{"compound": "Sr2ScIr4Ge3", "space_group": "P-4m2, no. 115", "method": "r²SCAN", "DOS(E_F) [per eV per atom]": 0.42}
{"compound": "Y2MnSi2", "space_group": "C2/m, no. 12", "method": "r²SCAN", "DOS(E_F) [per eV per atom]": 0.14}
{"compound": "Cu6SnWS8", "space_group": "P-4m2, no. 115", "method": "r²SCAN", "DOS(E_F) [per eV per atom]": 0.029}
{"compound": "LaNiAl4", "space_group": "Cmcm, no. 63", "method": "r²SCAN", "DOS(E_F) [per eV per atom]": 0.33}